Calculated properties

HSE06 predicts that B₇Fe₈Li₁₆MgO₃₂ (P1) (remark: the magnetic order is undecided) has a net magnetization of 0.14 μ_B/atom.